Task: estimate the PBEsol result for an isolated sheet of moly disulfide.
Answer: conduction band minimum below the vacuum level 4.18 eV

Q: What does PBE give for a sheet of GaSe (+0.8% biaxial strain in its plane)?
A: The conduction band minimum below the vacuum level is 4.14 eV.

Q: What does r2SCAN give for an isolated sheet of titanium(III) bromide (+1.5% uniaxial strain along a shortest lattice vector)?
A: The conduction band minimum below the vacuum level is 5.10 eV.

Q: What does HSE06 give for an isolated sheet of diantimony tritelluride (+1.5% biaxial strain in its plane)?
A: The conduction band minimum below the vacuum level is 4.39 eV.